compound & space group & case & theory & remark & result \\
\hline
GaAl6P7 & R3 & Cd substituting for Al (site 2 of 2), 1 in 12 & HSE06 hybrid DFT & - & calculated widest band gap in the vicinity of the Fermi level 2.145 eV; calculated HOMO-LUMO energy gap ΔE$_{HL}$ 0.000 eV \\
NiSb2 & Pa-3 & neutral Sb vacancy, 24-atom cell & r2SCAN meta-GGA & - & mean outward relaxation of the nearest neighbours around the defect 0.072 Å; max. displacement of host atoms 0.115 Å \\
Al$_{8}$As$_{7}$Sb & Cm & neutral Al monovacancy (site 6 of 8), periodic cell with 32 atoms & DFT (PBEsol) & - & mean outward relaxation of the nearest neighbours around the defect -0.260 Å; max. displacement of host atoms 0.395 Å \\
Bi$_{2}$SnPd$_{6}$ & Cm & Sb substitutional on Sn, substituted fraction x = 1/4 & r2SCAN meta-GGA & - & length of lattice vector a 5.716 Å; cell length b 5.718 Å; c lattice constant 11.03 Å; average distance from the dopant site to its 12 nearest neighbors 2.836 Å; volume change per atom 0.078 % \\
scheelite WSrO$_{4}$ & I4$_{1}$/a & Mn substitutional on W, substituted fraction x = 1/8 & DFT (PBEsol) & - & substitution energy 3.97 eV \\
Sn$_{3}$PbSe$_{4}$ & Cmmm & P substitutional on Se (next to 1 Pb and 5 Sn), substituted fraction x = 1/16 & r²SCAN+rVV10 & doubtful: it includes the strain energy of another functional's geometry & substitution energy 1.12 eV \\
Ag3Cu2 & P4mm & - & DFT (PBEsol) & - & lowest zone-center optical phonon frequency (negative if imaginary) 46.08 cm-1 \\
V4NiGa & Cmmm & (010) surface, 18.6 Å film & DFT-LDA & - & density of states within about 0.2 eV of the Fermi energy 1.036 states/eV per atom \\
ZrRh3B & Pm-3m & Au substituting for Rh, 1 in 24 & HSE06 hybrid DFT & - & calculated HOMO-LUMO energy gap ΔE$_{HL}$ 0.000 eV \\
ZnNiRh$_{4}$ (010) & C2/m & film thickness 11.8 Å & r2SCAN meta-GGA & - & surface formation energy 2.59 J m⁻² \\
CdMgSTe & I2$_{1}$2$_{1}$2$_{1}$ & P substitutional on S, substituted fraction x = 1/8 & AM05 & doubtful: it includes the strain energy of another functional's geometry & substitution energy 2.45 eV \\
Cd2SeTe & Cm & neutral Cd interstitial, 32-atom cell, from the pure elements & DFT (PBEsol) & - & E$_{form}$ 1.59 eV \\
beta-cristobalite SiO$_{2}$ & I$\bar{4}$2d & Re substitutional on Si, substituted fraction x = 1/16 & r²SCAN+D3(BJ)-ATM & - & total spin moment per cell 1 μB; max. atomic spin moment m$_{s}$ 0.543 μB \\
ZnNiIrBa (11$\bar{2}$0) & R3m & film thickness 6.4 Å & HSE06 hybrid DFT & - & calculated E$_{g}$ 0.00 eV \\
Au$_{2}$Pt$_{3}$Cr$_{3}$ & Cmmm & - & PET-OMat-S (machine-learned potential) & not the ground state & bulk modulus K 154 GPa \\
ZrSiC$_{2}$ & P3m1 & In substitutional on Zr, substituted fraction x = 1/9 & PET-OMAD-S+D3(BJ) (machine-learned potential) & - & substitution energy 2.39 eV \\